[DD-PBE0 on HSE06 geometries] AlN (aluminium nitride), defect pair of substitutional germanium on the aluminum site and substitutional lithium on the aluminum site, charge +1, spin 1, about C1 symmetry, nucleus: Al with 4 N at 1.86 to 1.89 Å, 1.89 Å from the atom with the most spin (remark: the ground state is unsure; the isotropic part lacks core polarization): ²⁷Al isotropic hyperfine coupling constant = -13.7 MHz, b(²⁷Al) = (A∥ − A_iso)/2 = 0.53 MHz
[r2SCAN on HSE06 geometries] alpha-aluminum(III) oxide, defect pair of substitutional hafnium on the aluminum site and a hydrogen interstitial defect, charge -1, spin 1/2, about C1 symmetry, nucleus: Al with 6 O at 1.83 to 1.98 Å, 3.66 Å from the atom with the most spin (remark: the isotropic part lacks core polarization): ²⁷Al isotropic hyperfine coupling constant = 25.1 MHz, b(²⁷Al) = (A∥ − A_iso)/2 = 0.87 MHz